Crystal & System & Functional & Remark & Result \\
\hline
free-standing Hf$_{0.5}$Zr$_{0.5}$O$_{2}$ slab (parent phase: polar orthorhombic Pca21, orientation: (101), cation layers: 8) & polar c axis, alternating Hf and Zr planes, 3 O adsorbed as peroxide on each surface per 37 Å² cell & r2SCAN+rVV10 & not checked against measurements & Δd_1,2/d$_{bulk}$ (cation layers counted from the positive-polarization face) -7.6 %; Δd_2,3/d$_{bulk}$ (cation layers counted from the positive-polarization face) 13.6 %; Δd_3,4/d$_{bulk}$ (cation layers counted from the positive-polarization face) 4.3 %; Δd_4,5/d$_{bulk}$ (cation layers counted from the positive-polarization face) -0.9 %; Δd_5,6/d$_{bulk}$ (cation layers counted from the positive-polarization face) 5.6 %; Δd_6,7/d$_{bulk}$ (cation layers counted from the positive-polarization face) 0.6 % \\
a free-standing (011) film of 8 cation layers cut from polar orthorhombic (Pca21) ZrO2 & polar axis c, at -3% biaxial strain, bare & r2SCAN+rVV10 & this method missed its lab check; it may have no barrier to the lower form; only metastable & Δd_1,2/d$_{bulk}$ (cation layers counted from the positive-polarization face) 4.9 %; Δd_2,3/d$_{bulk}$ (cation layers counted from the positive-polarization face) -2.5 %; Δd_3,4/d$_{bulk}$ (cation layers counted from the positive-polarization face) -1.7 %; Δd_4,5/d$_{bulk}$ (cation layers counted from the positive-polarization face) 2.3 %; Δd_5,6/d$_{bulk}$ (cation layers counted from the positive-polarization face) -2.9 %; Δd_6,7/d$_{bulk}$ (cation layers counted from the positive-polarization face) 8.6 % \\
free-standing HfO$_{2}$ slab (parent phase: polar orthorhombic Pca21, orientation: (010), cation layers: 2) & polarization along c, fluorine substituted for oxygen 2:1 on both surfaces, 2 O replaced per surface per 26 Å² cell & r2SCAN+rVV10 & not checked against measurements; it may have no barrier to the lower form; only metastable & Δd_1,2/d$_{bulk}$ (cation layers counted from the surface, average of both surfaces) 0.5 % \\
a free-standing (110) film of 4 cation layers cut from rutile (P42/mnm) SnO2 & 2×1 cell, with 2 HF taken up on each face per 43 Å² cell & r2SCAN+rVV10 & not checked against measurements & Δd_1,2/d$_{bulk}$ (cation layers counted from the surface, average of both surfaces) -0.2 %; Δd_2,3/d$_{bulk}$ (cation layers counted from the surface, average of both surfaces) 0.0 % \\